Computed values

Calculations on an O atom (neighbours In at 2.03 Å (which has 5 O), In at 2.04 Å (5 O), In at 2.36 Å (6 O); 3.99 Å from the defect) at an O vacancy (charge 0; the missing O was bonded to 1 In, 1 Ga and 2 Zn; nearest metals In at 1.6 Å, Zn at 1.8 Å, Ga at 2.3 Å, Zn at 2.8 Å and Ga at 3.4 Å) in amorphous InGaZnO₄ generated with a cooling rate of 270 K/ps with r²SCAN with a full core hole (remark: such values missed their lab check; a learned potential made the glass) yield a change in oxygen K-edge X-ray absorption onset energy from that of the same atom without the defect of -0.14 eV and an O K-edge NEXAFS centroid shift referenced to the same atom without the defect of 0.13 eV.